Computed values

Crystal; Space group; Functional; Result
Ag2AuRhS4; P2/m, No. 10; HSE06 hybrid DFT; calculated band gap Eg 0.98 eV
RhAsSe; Pbca; r2SCAN+rVV10; E_form -0.67 eV per atom
CaAg2Te2; P-3m1, No. 164; r2SCAN+rVV10; "G 16 GPa; modulus of elasticity 44 GPa"
Na4SnGeBr2Cl6; Pm, No. 6; r2SCAN+rVV10; K0 24 GPa